{"compound": "tetragonal (P42/nmc) Hf0.5Zr0.5O2", "system": "clamped to the polar phase's (111) plane at -2% biaxial strain, in its own lowest orientation, one quasi-random Hf16Zr16O64 cell", "method": "r²SCAN+rVV10", "remark": "the tetragonal cell is distorted, and is tetragonal only on average", "effective coordination number of Hf": 6.3, "mean bond length of Hf [Å]": 2.122, "effective coordination number of Zr": 6.3, "mean bond length of Zr [Å]": 2.134, "effective coordination number of O": 3.2, "mean bond length of O [Å]": 2.131}
{"compound": "antipolar orthorhombic Pbca HfO2", "system": "clamped to the polar phase's (011) plane at -2% biaxial strain, in its own lowest orientation", "method": "r²SCAN+rVV10", "effective coordination number of Hf": 6.9, "mean bond length of Hf [Å]": 2.120, "effective coordination number of O": 3.5, "mean bond length of O [Å]": 2.118}